DFT results

formula; space group; system; method; result; lab value
ScZr4N(310) slab; C2/c, no. 15; -; r2SCAN meta-GGA; work function 3.48 eV; -
ZrGeTe3; C2/m; -; r2SCAN+rVV10; formation energy -0.57 eV per atom; -
calcium fluoride; Fm-3m, no. 225; -; r2SCAN meta-GGA; electronic permittivity by r2SCAN 2.20; electronic permittivity 2.05
RbBS2; R-3c; -; r2SCAN+rVV10; net magnetic moment 0.00 μB per atom; -
Cd2Ge2Sb3P; C2, no. 5; -; r2SCAN+rVV10; bulk modulus 55 GPa; -
Mg2Co3Si; P6_3/mmc, no. 194; -; r2SCAN meta-GGA; bulk modulus 126 GPa; -
Nb3V5(112) slab; Cmmm, no. 65; -; r2SCAN meta-GGA; surface energy 2.28 J/m²; -
Mn4Fe3Al2(100) slab; P-1, no. 2; -; r2SCAN meta-GGA; surface energy 2.00 J/m²; -
Pd4Cu3Ga2; P-3m1; -; r2SCAN meta-GGA; "density 10.34 g/cm³; energy above competing phases 25 meV/atom; cohesive energy 4.17 eV/atom; states at Fermi level 0.19 per eV per atom"; -
DyPd2Si2; I4/mmm, no. 139; -; r2SCAN meta-GGA; "adsorption energy of H by r2SCAN -0.46 eV; adsorption energy of CO by r2SCAN -1.155 eV; adsorption energy of H less that of CO by r2SCAN 0.70 eV"; -
akimotoite (magnesium metasilicate); -; (2-1-13) surface plane; r2SCAN meta-GGA; surface energy 1.26 J/m²; -
sodium tellurate; Pbcn, no. 60; -; HSE06 hybrid DFT; calculated band gap 4.00 eV; -
Zn2TeSe; I-42d, no. 122; neutral V_{Zn}; r2SCAN+rVV10; change of the net moment by a vacancy 1.02 μB; -
Zn2Sb2O7; C2/c, no. 15; -; r2SCAN meta-GGA; net magnetic moment 0.00 μB per atom; -
B2 YZn(110) slab; Pm-3m, no. 221; -; RPBE; adsorption energy of whole H2O in RPBE -0.58 eV; -
cadmium metagermanate ilmenite; -; -; r2SCAN meta-GGA; "density-of-states mass of the electrons 0.23 mₑ; density-of-states mass of the holes 11.23 mₑ; electrons' least distance to the next band, among the states near their edge 4.20 eV; electron mass in the lightest direction 0.22 mₑ; electron mass in the heaviest direction 0.24 mₑ; distance from the electrons' edge to the other spin's 0.00 eV"; -